Simulation summary

1. orthorhombic Ti2AuB2 (space group No. 65): r2SCAN+SOC density of states within about 0.2 eV of the Fermi level 0.362 states/eV per atom
2. rhombohedral MgRh5 (space group No. 155): DFT-HSE06 density of states within about 0.2 eV of the Fermi level 0.916 states/eV per atom
3. cubic Hf3RuCN3 (space group No. 221): DFT-PBEsol density of states within about 0.2 eV of the Fermi level 0.414 states/eV per atom, shear modulus (Hill average) 153.3 GPa, Young's modulus (Hill average) 389.1 GPa, elastic constant C11 613.6 GPa, elastic constant C12 114.4 GPa, elastic constant C44 109.4 GPa
4. trigonal B4N3As (space group No. 156), (0001) in-plane biaxial strain of -1.2%: DFT-r2SCAN density of states within about 0.2 eV of the Fermi level 0.174 states/eV per atom, energy relative to the unstrained cell 4.756 meV/atom
5. hexagonal Zr3Rh2PdAl3 (space group No. 189): DFT-PBEsol density of states within about 0.2 eV of the Fermi level 0.511 states/eV per atom, shear modulus (Hill average) 49.16 GPa, Young's modulus (Hill average) 133.4 GPa, elastic constant C11 234.1 GPa, elastic constant C12 102.5 GPa, elastic constant C13 145.7 GPa
6. tetragonal Ta2VNi (space group No. 123): DFT (LDA) density of states within about 0.2 eV of the Fermi level 1.083 states/eV per atom, mean Fermi velocity 3.158 10⁵ m/s
7. monoclinic Mg2Cd (space group No. 15), cell parameters taken from Mg2Rh: DFT-HSE06 density of states within about 0.2 eV of the Fermi level 0.232 states/eV per atom
8. orthorhombic MgRuGa (space group No. 47): DFT (LDA) density of states within about 0.2 eV of the Fermi level 0.581 states/eV per atom, mean Fermi velocity 4.454 10⁵ m/s
9. tetragonal Zn2LaSi2 (space group No. 123), cell parameters taken from Mg2LaSi2: WC density of states within about 0.2 eV of the Fermi level 0.318 states/eV per atom
10. rhombohedral Mg3Zr2 (space group No. 166), (0001)-plane biaxial strain: +3%, cell clamped out of plane: LDA (VWN) density of states within about 0.2 eV of the Fermi level 0.724 states/eV per atom
11. rhombohedral CoAgCu3 (space group No. 160): DFT (LDA) density of states within about 0.2 eV of the Fermi level 0.658 states/eV per atom, spin polarisation near the Fermi level -51.71 %, largest spin moment on one atom 1.563 μB
12. ZrCuIn (space group P63/mmc): r2SCAN+rVV10 density of states within about 0.2 eV of the Fermi level 0.277 states/eV per atom
13. orthorhombic dicobalt carbide (space group No. 58): OFR2 density of states within about 0.2 eV of the Fermi level 0.937 states/eV per atom
14. hexagonal RuAu3 (space group No. 187): BEEF-vdW density of states within about 0.2 eV of the Fermi level 0.659 states/eV per atom, mean Fermi velocity 5.514 10⁵ m/s, spin polarisation near the Fermi level -26.36 %, largest spin moment on one atom 1.259 μB
15. tetragonal Ti3RhNi2 (space group No. 123): DFT-HSE06 (remark: doubtful: this method may have relaxed the cell to another structure than the given one) density of states within about 0.2 eV of the Fermi level 0.680 states/eV per atom
16. cubic Ta3Ni (space group No. 223): WC density of states within about 0.2 eV of the Fermi level 0.978 states/eV per atom